Within HSE06 at r2SCAN's lattice, Ge on Y's site next to Si on Y's site in cubic Y2O3 (space group Ia-3) (charge +2, C1 symmetry) is found to have a ⟨d(Si–O)⟩ over 4 O neighbors of the defect Si of 1.682 angstrom.